Within DFT-r2SCAN, orthorhombic CdInBr3 [Pnma, #62] is found to have a total magnetic moment per atom of 0.0 Bohr magnetons per atom.

monoclinic BiCd2AlO6 [P21/c, #14] was studied in r2SCAN+rVV10, where its total magnetic moment per atom equals 0.0 Bohr magnetons per atom.

ZrGeTe3 [R-3] was studied in r2SCAN+rVV10, where its total magnetic moment per atom equals 0.0 Bohr magnetons per atom.

Within HSEsol, triclinic Ag16BiAl15Te8Se24 [P1, #1] is found to have a total magnetic moment per atom of 0.0 Bohr magnetons per atom.

monoclinic TiO was studied in DFT-r2SCAN (remark: the magnetic order is undecided), where its total magnetic moment per atom equals 0.0 Bohr magnetons per atom.

Ba4HfO6 [R-3c] was studied in DFT-r2SCAN, where its total magnetic moment per atom equals 0.0 Bohr magnetons per atom.

monoclinic Ba3MoO6 [P21/c, #14] was studied in DFT-r2SCAN, where its total magnetic moment per atom equals 0.0 Bohr magnetons per atom.

Within rev-vdW-DF2, rhombohedral TbOBr [R-3m, #166] (remark: 4f moments left out) is found to have a total magnetic moment per atom of 0.0 Bohr magnetons per atom.

cubic Laves phase GdRh2 was studied in DFT-r2SCAN, where its total magnetic moment per atom equals 2.3 Bohr magnetons per atom. Experimentally, GdRh2 (Fd-3m) has a saturation moment per atom of 2.27 μB (cubic Laves).

orthorhombic La2NiPt [Amm2, #38] was studied in DFT-r2SCAN, where its total magnetic moment per atom equals 0.0 Bohr magnetons per atom.

PbSnS3 [Pnma] was studied in r2SCAN+rVV10, where its total magnetic moment per atom equals 0.0 Bohr magnetons per atom.

Within DFT-r2SCAN, NiCu15 [P-6m2] is found to have a total magnetic moment per atom of 0.0 Bohr magnetons per atom.

cubic Cs2LiTbCl6 [Fm-3m, #225] was studied in DFT-r2SCAN (remark: 4f moments left out), where its total magnetic moment per atom equals 0.0 Bohr magnetons per atom.

orthorhombic BaPbOTe [Pnma, #62] was studied in r2SCAN+rVV10, where its total magnetic moment per atom equals 0.0 Bohr magnetons per atom.

hexagonal Hf5Pb3B [P63/mcm, #193] was studied in DFT-r2SCAN, where its total magnetic moment per atom equals 0.0 Bohr magnetons per atom.

orthorhombic Mn2Si [Pnma, #62] was studied in DFT-r2SCAN, where its total magnetic moment per atom equals 1.8 Bohr magnetons per atom.

Within DFT-r2SCAN, cubic Cs2RbYF6 [Fm-3m, #225] is found to have a total magnetic moment per atom of 0.0 Bohr magnetons per atom.

Within rev-vdW-DF2, arsenopyrite-type FeSbS is found to have a total magnetic moment per atom of 0.0 Bohr magnetons per atom.

Within DFT-r2SCAN, CdZnSn2As4 [I-4] is found to have a total magnetic moment per atom of 0.0 Bohr magnetons per atom.

Zr7SnO16 [P1] was studied in DFT-r2SCAN, where its total magnetic moment per atom equals 0.0 Bohr magnetons per atom.

orthorhombic CuHg2InTe4 [Pmn21, #31] was studied in r2SCAN+rVV10, where its total magnetic moment per atom equals 0.0 Bohr magnetons per atom.

tetragonal Sc2AlSi2 [P4/mbm, #127] was studied in DFT-r2SCAN, where its total magnetic moment per atom equals 0.0 Bohr magnetons per atom.

Pd6Ag3Sb [P21/m] was studied in DFT-r2SCAN, where its total magnetic moment per atom equals 0.0 Bohr magnetons per atom.

Within DFT-r2SCAN, cubic TiTaRe2 [Fm-3m, #225] is found to have a total magnetic moment per atom of 0.0 Bohr magnetons per atom.